Calculations on Cd2WC2 in Imm2 with GGA-PBEsol (remark: doubtful) yield a DOS within ~0.2 eV of EF of 0.192 states/eV per atom.

With WC, we obtain for IrCu in Pm-3m (remark: doubtful) a DOS within ~0.2 eV of EF of 1.548 states/eV per atom and a maximum spin magnetic moment on a single atom of 0.378 μB.

With GGA-PBEsol, we obtain for Li2NaGa2 in I4/mmm (on the lattice of Li2SrGa2) a DOS within ~0.2 eV of EF of 0.432 states/eV per atom.

Calculations on Zn₃Bi₂ in Pn-3m with PW91 (remark: doubtful) yield a DOS within ~0.2 eV of EF of 0.314 states/eV per atom.

Calculations on Mo₃C₂P in R32 (-1% (0001) biaxial strain) with GGA-PBE yield a DOS within ~0.2 eV of EF of 0.298 states/eV per atom, an E_strain of 4.230 meV per atom and a direction-averaged in-plane stress σip (positive for tension) of -5.284 GPa.

With GGA-PBEsol, we obtain for LiRhPtBi in F-43m (at 3 GPa) (remark: doubtful: the average over energy may be far from the value at the Fermi level itself, and can even change the other way) a DOS within ~0.2 eV of EF of 0.879 states/eV per atom.

Calculations on Fe₂Pt in I4/mmm with GGA-PBEsol yield a DOS within ~0.2 eV of EF of 0.929 states/eV per atom, a mean Fermi velocity ⟨vF⟩ of 3.281 10⁵ m/s, a degree of spin polarisation around EF of -63.77 % and a maximum spin magnetic moment on a single atom of 2.699 μB.

With GGA-PBE, we obtain for Fe₂PtNi in Pmmm a DOS within ~0.2 eV of EF of 0.644 states/eV per atom, a degree of spin polarisation around EF of -48.71 % and a maximum spin magnetic moment on a single atom of 2.764 μB.

Calculations on costibite (CoSbS) (7.5 GPa) with LDA (VWN) yield a DOS within ~0.2 eV of EF of 0.174 states/eV per atom.

Calculations on SnGe in F-43m (-3% biaxial strain in the (001) plane) with DFT-LDA yield a DOS within ~0.2 eV of EF of 0.022 states/eV per atom, an E_strain of 16.35 meV per atom and a direction-averaged in-plane stress σip (positive for tension) of -3.341 GPa.

Calculations on ZrWTe₈ in P422 with GGA-PBE yield a DOS within ~0.2 eV of EF of 0.281 states/eV per atom.

Calculations on Zr₃TiSi₄ in Pm (ε_[010] = -2%, uniaxial) with GGA-PBEsol yield a DOS within ~0.2 eV of EF of 0.293 states/eV per atom, an E_strain of 4.402 meV per atom and a uniaxial stress (tension positive) of -4.016 GPa.

Calculations on AuCoAs in P-62m (7.5 GPa) with r²SCAN yield a DOS within ~0.2 eV of EF of 0.561 states/eV per atom, a degree of spin polarisation around EF of -27.50 % and a maximum spin magnetic moment on a single atom of 1.598 μB.

Calculations on Sn₄Ge₃C in Pm with GGA-PBE yield a DOS within ~0.2 eV of EF of 0.220 states/eV per atom.

Calculations on Fe6GeSi in P4/mmm with DFT-LDA yield a DOS within ~0.2 eV of EF of 1.056 states/eV per atom, a degree of spin polarisation around EF of -52.80 % and a maximum spin magnetic moment on a single atom of 2.050 μB.

Calculations on WS3 in Pm-3m with rVV10 yield a DOS within ~0.2 eV of EF of 0.633 states/eV per atom and a mean Fermi velocity ⟨vF⟩ of 5.291 10⁵ m/s.

Calculations on Nb₄N₅ in I4/m (-3% (100) biaxial strain) with DFT-LDA yield a DOS within ~0.2 eV of EF of 0.220 states/eV per atom.

Calculations on Ni₂GaAl in P4/mmm (-1% (110) biaxial strain) with DFT-LDA yield a DOS within ~0.2 eV of EF of 0.396 states/eV per atom, a mean Fermi velocity ⟨vF⟩ of 7.173 10⁵ m/s, an E_strain of 1.060 meV per atom and a direction-averaged in-plane stress σip (positive for tension) of -1.270 GPa.

With DFT-LDA, we obtain for Ga₄S₃Te₃ in C2/m (at the lattice parameters of Sb₄S₃Te₃) a DOS within ~0.2 eV of EF of 0.442 states/eV per atom.

Calculations on VSe₂ in P-3m1 (at the lattice parameters of SnSe₂) with r2SCAN+rVV10 yield a DOS within ~0.2 eV of EF of 1.143 states/eV per atom, a degree of spin polarisation around EF of 83.12 % and a maximum spin magnetic moment on a single atom of 1.665 μB.

With GGA-PBEsol, we obtain for TiNbN2 in P-6m2 a DOS within ~0.2 eV of EF of 0.465 states/eV per atom and a mean Fermi velocity ⟨vF⟩ of 3.665 10⁵ m/s.

With GGA-PBEsol, we obtain for a sheet of MnMgSSe (at the lattice parameters of MnFeSSe) a DOS within ~0.2 eV of EF of 0.569 states/eV per atom, a degree of spin polarisation around EF of -31.37 % and a maximum spin magnetic moment on a single atom of 3.454 μB.

Calculations on CuAl in R-3m with WC yield a DOS within ~0.2 eV of EF of 0.340 states/eV per atom and a mean Fermi velocity ⟨vF⟩ of 8.943 10⁵ m/s.

Calculations on MoO₂ in Pnnm (at the lattice parameters of MnO₂) with GGA-PBEsol yield a DOS within ~0.2 eV of EF of 0.578 states/eV per atom.

Calculations on fluorite-type NiSi₂ with GGA-PBEsol yield a DOS within ~0.2 eV of EF of 0.293 states/eV per atom and a mean Fermi velocity ⟨vF⟩ of 6.608 10⁵ m/s.

With LDA (VWN), we obtain for NbV2W3 in Cmmm (remark: doubtful: the k-mesh, or the interpolation on it, may be too coarse) a DOS within ~0.2 eV of EF of 0.745 states/eV per atom.

With revPBE, we obtain for NbTiCN in R3m a DOS within ~0.2 eV of EF of 0.359 states/eV per atom and a mean Fermi velocity ⟨vF⟩ of 6.018 10⁵ m/s.

With r²SCAN, we obtain for Si-II (ε_[110] = +1.2%, uniaxial) a DOS within ~0.2 eV of EF of 0.334 states/eV per atom, a mean Fermi velocity ⟨vF⟩ of 13.14 10⁵ m/s, an E_strain of 1.546 meV per atom and a uniaxial stress (tension positive) of 2.229 GPa.

Calculations on Ta₂Mo₃Co₃ in Amm2 with r²SCAN yield a DOS within ~0.2 eV of EF of 1.166 states/eV per atom.

Calculations on LuY in R-3m with SCAN yield a DOS within ~0.2 eV of EF of 1.399 states/eV per atom and a mean Fermi velocity ⟨vF⟩ of 3.411 10⁵ m/s.

Calculations on LiAu₂CuSe₂ in P-6m2 (at the lattice parameters of LiAg₂CuSe₂) with GGA-PBEsol (remark: doubtful) yield a DOS within ~0.2 eV of EF of 0.185 states/eV per atom.

With GGA-PBEsol, we obtain for TaSe2 in P63/mmc (on the lattice of TaS2) a DOS within ~0.2 eV of EF of 0.635 states/eV per atom.